Computed values

At the r2SCAN+U level, Cs4Mn3F10 (I4/mmm) shows a formation energy from the elements of -3.01 eV/atom. At the r²SCAN level, MgPd$_6$In$_3$ (P2$_1$/m) shows a formation energy from the elements of -0.58 eV/atom. At the r²SCAN level, Y$_6$C$_2$PTe$_3$ (C2/m) shows a formation energy from the elements of -1.33 eV/atom. According to r2SCAN+rVV10, Na$_3$YSc$_2$Te$_6$ (C2/m) has a formation energy from the elements of -1.46 eV/atom. At the r2SCAN+U level, Ba3CoRu2O9 (P-3m1) shows a formation energy from the elements of -2.17 eV/atom. According to r2SCAN+U, Tl$_2$CuF$_4$ (I4/mmm) has a formation energy from the elements of -1.93 eV/atom. According to r2SCAN+rVV10, ordered Cs$_{1.5}$K$_{0.5}$Te (P$\bar{4}$m2) has a formation energy from the elements of -1.21 eV/atom. According to r2SCAN+U, CuTa2O6 (Pmmm) has a formation energy from the elements of -2.67 eV/atom. At the r2SCAN+rVV10 level, C$_{10}$H$_8$O$_4$ (P$\bar{1}$) shows a formation energy from the elements of -0.32 eV/atom. According to r²SCAN, La$_3$W$_2$N$_6$ (I4/mmm) has a formation energy from the elements of -1.30 eV/atom. According to r²SCAN, RhRuS$_4$ (P2$_1$/c) has a formation energy from the elements of -0.58 eV/atom. At the r2SCAN+rVV10 level, Ra$_2$HgO$_2$Br$_2$ (C2/m) shows a formation energy from the elements of -2.14 eV/atom. According to r2SCAN+U, CeCu3F12Li4 (Im-3) has a formation energy from the elements of -2.83 eV/atom. According to r²SCAN, Ni3Pd3Se8 (R-3m) has a formation energy from the elements of -0.33 eV/atom. At the r2SCAN+rVV10 level, C$_{11}$H$_{12}$OS$_2$ (P$\bar{1}$) shows a formation energy from the elements of -0.11 eV/atom. According to r2SCAN+rVV10, Co$_2$PdTe$_6$ (P$\bar{3}$1m) has a formation energy from the elements of -0.24 eV/atom. According to r²SCAN, Y$_2$Cu$_2$In (P4/mbm) has a formation energy from the elements of -0.43 eV/atom. At the r²SCAN level, KPuIrO$_6$ (C2/m) shows a formation energy from the elements of -1.83 eV/atom. At the r2SCAN+rVV10 level, RbZnCl3 (Cmc21) shows a formation energy from the elements of -1.81 eV/atom. According to r²SCAN, Nd(S2O7)(HSO4) (P21/c) has a formation energy from the elements of -1.81 eV/atom. According to r2SCAN+rVV10, TaNb2Te6 (Cm) has a formation energy from the elements of -0.51 eV/atom. At the r²SCAN level, LaScZn17 (R3m) shows a formation energy from the elements of -0.24 eV/atom. At the r²SCAN level, V2RhPd2Pt (Pmc21) shows a formation energy from the elements of -0.39 eV/atom. At the r2SCAN+rVV10 level, Rb2Ag2PdCl6 (C2/m) shows a formation energy from the elements of -1.28 eV/atom. According to r²SCAN, CrTiVSe$_4$ (Cm) has a formation energy from the elements of -1.08 eV/atom. At the r2SCAN+rVV10 level, K$_2$GaI$_3$ (Immm) shows a formation energy from the elements of -1.20 eV/atom. According to r²SCAN, Ti$_5$Rh$_4$Zn (P4/mmm) has a formation energy from the elements of -0.67 eV/atom. At the r2SCAN+rVV10 level, Cr$_2$PSe$_6$ (P$\bar{3}$1m) shows a formation energy from the elements of -0.46 eV/atom. At the r2SCAN+rVV10 level, Cs$_2$TlLaBr$_6$ (P2$_1$/c) shows a formation energy from the elements of -1.93 eV/atom. At the r2SCAN+rVV10 level, K$_3$BeZr$_6$Cl$_{15}$ (C2/c) shows a formation energy from the elements of -2.06 eV/atom. According to r2SCAN+rVV10, Tl$_3$Sm$_3$HfS$_8$ (R$\bar{3}$m) has a formation energy from the elements of -1.71 eV/atom. At the r2SCAN+rVV10 level, C$_8$H$_{10}$Mn$_3$N$_8$O$_{10}$ (P2$_1$/c) shows a formation energy from the elements of -0.75 eV/atom.